With PET-MAD-S 1.6+D3(BJ) (machine-learned potential), we obtain for delafossite CuInO2(10-10) surface (6.8 Å slab) a surface energy of 1.71 J/m2.

With SevenNet-0 (machine-learned potential), we obtain for SrFe2As2(101) surface [I4/mmm] (7.5 Å slab) a surface energy of 0.92 J/m2.

With revPBE, we obtain for PdAu(100) surface [P4/nmm] (7.2 Å slab) (remark: doubtful: it includes the strain energy of another functional's geometry) a surface energy of 1.07 J/m2.

Calculations on the (10-10) surface of KBiS2 [R-3m] (3.6 Å film) with DFT-PBE yield a surface energy of 0.40 J/m2.

Calculations on the (10-10) surface of NbCrGe [P-62m] (5.8 Å film) with revPBE (remark: doubtful: it includes the strain energy of another functional's geometry) yield a surface energy of 2.28 J/m2.

Calculations on CaAl2Si2(11-20) surface [P-3m1] (4.1 Å slab) with DFT-PBEsol yield a surface energy of 0.98 J/m2.

With WC, we obtain for PdSe2(001) surface [Pa-3] (9.3 Å slab) (remark: doubtful: it includes the strain energy of another functional's geometry) a surface energy of 0.38 J/m2.

With PET-OMat-S (machine-learned potential), we obtain for hexagonal NiTe(10-10) surface (13.8 Å slab) a surface energy of 0.45 J/m2.

With WC, we obtain for In2NP(11-20) surface [P3m1] (7.8 Å slab) (remark: doubtful: it includes the strain energy of another functional's geometry) a surface energy of 0.53 J/m2.

Calculations on the (110) surface of Cu [Fm-3m] (7.5 Å film) with EAM (force field) yield a surface energy of 1.39 J/m2. In the lab, Cu (fcc, Fm-3m) shows a mean surface energy of 1.7 J/m².

Calculations on orthorhombic SrZrO3(001) surface [Pnma] (5.8 Å slab) with rigid-ion Morse (force field) (remark: doubtful) yield a surface energy of 1.75 J/m2.

With PET-OMAD-S (machine-learned potential), we obtain for SnGeSb2Te5(010) surface [Cm] (12.4 Å slab) a surface energy of 0.15 J/m2.

With DFT-PBE, we obtain for In3Al2As2Sb3(11-20) surface [R3m] (6.7 Å slab) a surface energy of 0.42 J/m2.

With DFT-PBE, we obtain for half-Heusler MnNiAs(110) surface (4.0 Å slab) a surface energy of 1.25 J/m2.

Calculations on Nb2AsP(010) surface [Imm2] (5.1 Å slab) with WC (remark: doubtful: it includes the strain energy of another functional's geometry) yield a surface energy of 2.80 J/m2.

Calculations on the (11-20) surface of LiScS2 [P-6m2] (8.7 Å film) with DFT (r2SCAN) (remark: doubtful: it includes the strain energy of another functional's geometry) yield a surface energy of 0.42 J/m2.

With DFT-PBEsol, we obtain for Sc2Sb2SeTe5(010) surface [Cm] (6.0 Å slab) a surface energy of 0.57 J/m2.

Calculations on PtBi2(10-10) surface [P31m] (17.3 Å slab) with MACE-MPA-0 (machine-learned potential) yield a surface energy of 0.54 J/m2.

Calculations on the (110) surface of W3Mo4 [C2/m] (4.3 Å film) with DFT (r2SCAN) (remark: doubtful: it includes the strain energy of another functional's geometry) yield a surface energy of 3.25 J/m2.

Calculations on TiMo2(010) surface [P21/m] (6.6 Å slab) with DFT-PBE (remark: doubtful: it includes the strain energy of another functional's geometry) yield a surface energy of 2.60 J/m2.

With DFT-PBEsol, we obtain for SrZn2AsSb(11-20) surface [P3m1] (4.3 Å slab) a surface energy of 0.51 J/m2.

Calculations on GeSc2Se2Te2(100) surface [Imm2] (8.4 Å slab) with PET-OMAD-S+D3(BJ) (machine-learned potential) yield a surface energy of 0.62 J/m2.

Calculations on CoNiCu(11-20) surface [P3m1] (4.9 Å slab) with DFT-PBEsol yield a surface energy of 2.46 J/m2.

Calculations on the (110) surface of TiFe [Pm-3m] (12.4 Å film) with DFT-PBEsol yield a surface energy of 2.83 J/m2.

Calculations on TiCoNiSi6(100) surface [I4mm] (7.3 Å slab) with r2SCAN+rVV10 (remark: doubtful: it includes the strain energy of another functional's geometry) yield a surface energy of 1.80 J/m2.

Calculations on face-centered tetragonal In(001) surface (11.4 Å slab) with PW91 (remark: doubtful: it includes the strain energy of another functional's geometry) yield a surface energy of 0.40 J/m2. Measurements on In (I4/mmm) find a mean surface energy of 0.63 J/m² (generally measured just below melting point).

With DFT (r2SCAN), we obtain for HfW(110) surface [Pm-3m] (14.0 Å slab) (remark: doubtful: it includes the strain energy of another functional's geometry) a surface energy of 2.28 J/m2.

Calculations on RuNiGe2(010) surface [Pmc21] (6.2 Å slab) with DFT (r2SCAN) (remark: doubtful: it includes the strain energy of another functional's geometry) yield a surface energy of 2.60 J/m2.

Calculations on Sc2PtZn(110) surface [Fm-3m] (9.3 Å slab) with DFT (LDA) (remark: doubtful: it includes the strain energy of another functional's geometry) yield a surface energy of 1.45 J/m2.

With LAK, we obtain for marcasite-type RuSb2(010) surface (13.3 Å slab) (remark: doubtful: it includes the strain energy of another functional's geometry) a surface energy of 0.91 J/m2.

Calculations on Ag3Sn(100) surface [Pmmn] (4.8 Å slab) with DFT-PBE (remark: doubtful: it includes the strain energy of another functional's geometry) yield a surface energy of 0.52 J/m2.

With DFT (LDA), we obtain for rock-salt AlN(110) surface (11.5 Å slab) (remark: doubtful: it includes the strain energy of another functional's geometry) a surface energy of 3.80 J/m2.